First-principles data

crystal & symmetry & case & functional & remark & energy of formation [eV] \\
\hline
kaliochalcite (KH$_{3}$Cu$_{2}$S$_{2}$O$_{10}$) & - & neutral point defect S$_{i}$, 36-atom cell, μ$_{i}$ = μ$_{i}$(pure element) & r2SCAN+D4 & doubtful: it includes the strain energy of another functional's geometry & 2.9 \\
ThCr2Si2-type Ru$_{2}$BaAs$_{2}$ & - & neutral point defect V$_{Ru}$, 25-atom cell, μ$_{i}$ = μ$_{i}$(pure element) & optB88-vdW & doubtful: it includes the strain energy of another functional's geometry & 0.6 \\
rhombohedral SnCrO$_{2}$ & R$\bar{3}$m, no. 166 & neutral point defect V$_{Cr}$, 28-atom cell, μ$_{i}$ = μ$_{i}$(pure element) & MS-PBEl & doubtful: it includes the strain energy of another functional's geometry & 4.7 \\
orthorhombic AlPtMo$_{5}$Ti & Pmm2, no. 25 & neutral point defect V$_{Ti}$, 32-atom cell, μ$_{i}$ = μ$_{i}$(pure element) & DFT (PBEsol) & - & 3.5 \\
orthorhombic Al$_{3}$RuNb$_{8}$C$_{4}$ & Imm2, no. 44 & neutral point defect Ru$_{i}$, 32-atom cell, μ$_{i}$ = μ$_{i}$(pure element) & DFT (r2SCAN) & - & 0.3 \\
tetragonal InPt$_{3}$La$_{2}$Si$_{4}$ & P$\bar{4}$m2, no. 115 & neutral point defect V$_{La}$, 30-atom cell, μ$_{i}$ = μ$_{i}$(pure element) & SOGGA & doubtful: it includes the strain energy of another functional's geometry & 5.1 \\
Pd3Al & I4/mcm & neutral Al vacancy, 32-atom cell, Al-rich & rev-vdW-DF2 & doubtful: it includes the strain energy of another functional's geometry & 3.8 \\
monoclinic IrCs$_{3}$F$_{6}$ & C2/m, no. 12 & neutral point defect O$_{i}$, 30-atom cell, μ$_{i}$ = μ$_{i}$(pure element) & DFT (PBEsol) & - & -0.7 \\
tetragonal GaIn$_{4}$As$_{2}$Sb$_{3}$ & I$\bar{4}$m2, no. 119 & neutral point defect Ga$_{In}$ (next to 4 Sb), 30-atom cell, μ$_{i}$ = μ$_{i}$(pure element) & DFT (LDA) & doubtful: it includes the strain energy of another functional's geometry & 0.0 \\
Mo5Cr3N8 & Pmm2 & neutral B interstitial, 32-atom cell, from the pure elements & PET-OMat-S (machine-learned potential) & - & 3.4 \\
trigonal CuRh$_{3}$Ti$_{2}$ & P$\bar{3}$m1, no. 164 & neutral point defect V$_{Rh}$ (next to 3 Cu, 6 Rh and 5 Ti), 36-atom cell, μ$_{i}$ = μ$_{i}$(pure element) & DFT (r2SCAN) & - & 2.1 \\
cubic Zn$_{7}$Rh & Fm$\bar{3}$m, no. 225 & neutral point defect C$_{i}$, zinc-rich, 32 atoms/cell & DFT (PBEsol) & doubtful & 3.0 \\
Pb3SnS4 & R-3m & neutral Sn interstitial, 32-atom cell, from the pure elements & mBEEF & doubtful: it includes the strain energy of another functional's geometry & 3.0 \\
monoclinic Ga$_{2}$Se$_{3}$ (gallium(III) selenide) & C2/m, no. 12 & neutral point defect V$_{Se}$ (site 1 of 3), gallium-rich, 30 atoms/cell & r2SCAN+D4 & - & 1.5 \\
rhombohedral Ga$_{5}$N$_{4}$As & R3m, no. 160 & neutral point defect O$_{i}$, 30-atom cell, μ$_{i}$ = μ$_{i}$(pure element) & hybrid DFT (HSE06) & doubtful: it includes the strain energy of another functional's geometry & -1.2 \\
cubic Laves phase Al$_{2}$Pu & - & neutral point defect V$_{Al}$, plutonium-rich, 24 atoms/cell & DFT (PBEsol) & doubtful: the cell, or its vacuum, may be too small for this result & 0.6 \\
ZnGaBi & F-43m & neutral Bi-on-Ga antisite, 24-atom cell, from the pure elements & optB88-vdW & doubtful & 0.6 \\
tetragonal Zn$_{3}$La$_{2}$Ca & P4/mmm, no. 123 & neutral point defect V$_{Zn}$ (next to 8 La), 24-atom cell, μ$_{i}$ = μ$_{i}$(pure element) & DFT (r2SCAN) & - & 1.0 \\
orthorhombic Pb$_{4}$F$_{7}$I & Cmcm, no. 63 & neutral point defect I$_{Pb}$ (8-fold site), 24-atom cell, μ$_{i}$ = μ$_{i}$(pure element) & mBEEF & doubtful: it includes the strain energy of another functional's geometry & 6.2 \\
orthorhombic Sc$_{4}$As$_{3}$S & Cmmm, no. 65 & neutral point defect S$_{As}$ (site 1 of 2), 32-atom cell, μ$_{i}$ = μ$_{i}$(pure element) & PET-OMat-S (machine-learned potential) & - & -1.0 \\
trigonal Mo$_{3}$TiZr$_{2}$N$_{6}$ & P312, no. 149 & neutral point defect V$_{Zr}$ (site 2 of 2), 36-atom cell, μ$_{i}$ = μ$_{i}$(pure element) & DFT (r2SCAN) & - & 2.9 \\
tetragonal RhRu$_{2}$Ta & P4/mmm, no. 123 & neutral point defect Rh$_{Ru}$, 32-atom cell, μ$_{i}$ = μ$_{i}$(pure element) & hybrid DFT (HSE06) & doubtful: it includes the strain energy of another functional's geometry & -0.8 \\
cubic Co$_{3}$Si & Pm$\bar{3}$m, no. 221 & neutral point defect V$_{Si}$, cobalt-rich, 32 atoms/cell & hybrid DFT (HSE06) & doubtful: it includes the strain energy of another functional's geometry & 0.6 \\
tetragonal AuCo$_{2}$Zr$_{2}$ & P4/mbm, no. 127 & neutral point defect V$_{Co}$, 30-atom cell, μ$_{i}$ = μ$_{i}$(pure element) & DFT (PBEsol) & - & 0.5 \\
triclinic Sn$_{6}$As$_{2}$Se$_{3}$S & P$\bar{1}$, no. 2 & neutral point defect V$_{Se}$ (site 2 of 2), 36-atom cell, μ$_{i}$ = μ$_{i}$(pure element) & WC & doubtful: it includes the strain energy of another functional's geometry & 1.5 \\
tetragonal Al$_{5}$PtMg & P4/mmm, no. 123 & neutral point defect V$_{Al}$ (12-fold site), 28-atom cell, μ$_{i}$ = μ$_{i}$(pure element) & hybrid DFT (HSE06) & doubtful: it includes the strain energy of another functional's geometry & 1.6 \\
monoclinic SnMnCa$_{2}$Se$_{4}$ & P2/m, no. 10 & neutral point defect V$_{Mn}$, 32-atom cell, μ$_{i}$ = μ$_{i}$(pure element) & hybrid DFT (HSE06) & doubtful: it includes the strain energy of another functional's geometry & 2.7 \\
triclinic Ti$_{2}$CN & P$\bar{1}$, no. 2 & neutral point defect N$_{C}$ (site 1 of 2), 24-atom cell, μ$_{i}$ = μ$_{i}$(pure element) & DFT (LDA) & doubtful: it includes the strain energy of another functional's geometry & -2.5 \\
tetragonal NbHfAlO$_{6}$ & P4$_{2}$nm, no. 102 & neutral point defect Nb$_{Hf}$, 36-atom cell, μ$_{i}$ = μ$_{i}$(pure element) & r2SCAN+rVV10 & - & 2.8 \\
orthorhombic Si$_{3}$C & Cmcm, no. 63 & neutral point defect V$_{C}$, carbon-rich, 32 atoms/cell & DFT (r2SCAN) & - & 1.1 \\
trigonal CuSrLiF$_{6}$ & P312, no. 149 & neutral point defect He$_{i}$, 27-atom cell, μ$_{i}$ = μ$_{i}$(pure element) & DFT (PBEsol) & - & 0.4 \\
tetragonal AuIr$_{3}$Ca$_{2}$Ge$_{4}$ & P$\bar{4}$m2, no. 115 & neutral point defect Xe$_{i}$, 30-atom cell, μ$_{i}$ = μ$_{i}$(pure element) & DFT (r2SCAN) & doubtful & 7.4 \\